Computed values

Crystal & Symmetry & Functional & Result \\
\hline
K4Pd2TeSe3 & Cm, #8 & DFT-r2SCAN & mean separation ⟨d⟩ between selenium and its 2 closest neighbors 2.514 Å; mean separation ⟨d⟩ between tellurium and its 2 closest neighbors 2.626 Å \\
Ge2SeS2 & Cc, #9 & DFT-PBEsol & mean separation ⟨d⟩ between selenium and its 2 closest neighbors 2.379 Å \\
BaAg2HfSe2S2 & C2, #5 & DFT-PBEsol & mean separation ⟨d⟩ between selenium and its 2 closest neighbors 2.515 Å; mean separation ⟨d⟩ between sulfur and its 2 closest neighbors 2.417 Å \\
AlSnSeS & Ima2, #46 & DFT-r2SCAN & mean separation ⟨d⟩ between selenium and its 2 closest neighbors 2.423 Å \\
Sr2La2Ag2Se3S3 & Cm, #8 & DFT-r2SCAN & mean separation ⟨d⟩ between selenium and its 2 closest neighbors 2.985 Å; mean separation ⟨d⟩ between sulfur and its 2 closest neighbors 2.707 Å \\
Si4SeS5O2 & P1 & DFT-r2SCAN & mean separation ⟨d⟩ between selenium and its 2 closest neighbors 2.264 Å \\
MgBe2SeS2 & Cc & DFT-r2SCAN & mean separation ⟨d⟩ between selenium and its 2 closest neighbors 2.245 Å; mean separation ⟨d⟩ between sulfur and its 2 closest neighbors 2.131 Å \\
K4Au4Se3S & Pm, #6 & DFT-r2SCAN & mean separation ⟨d⟩ between selenium and its 2 closest neighbors 2.443 Å \\
K4Pt2SeS3 & C2, #5 & DFT-r2SCAN & mean separation ⟨d⟩ between selenium and its 2 closest neighbors 2.480 Å; mean separation ⟨d⟩ between sulfur and its 2 closest neighbors 2.377 Å \\
NaAlSe2 & C2/c & DFT-HSE06 & mean separation ⟨d⟩ between selenium and its 2 closest neighbors 2.400 Å \\
Rb2Au2SeS3 & Amm2, #38 & DFT-r2SCAN & mean separation ⟨d⟩ between selenium and its 2 closest neighbors 2.468 Å \\
Ga2AlAsSeS2 & Cm, #8 & DFT-HSE06 & mean separation ⟨d⟩ between selenium and its 2 closest neighbors 2.321 Å; mean separation ⟨d⟩ between sulfur and its 2 closest neighbors 2.332 Å \\